First-principles data

Formula	System	Theory	Remark	Energy of the initial state with respect to the neutral dangling bond plus free H2 [eV]	ETS − E(DB⁰) − E(H2, gas) [eV]	Final-state energy, EFS, with the bare neutral dangling bond and H2 in the gas phase as the energy zero [eV]	Reaction energy for infinitely separated reactants and products [eV]
an N dangling bond (backed by two Si) near the interface of Si3N4 on the polar faces of GaN	3.3 Å into the amorphous Si3N4 from interface 1, the Ga face, (0001), of GaN against Si3N4, total charge 0, reaction: N• + H2 → N-H + H	RPBE	one path at one site in one model; not checked against measurements	0.82	0.98	0.49	0.15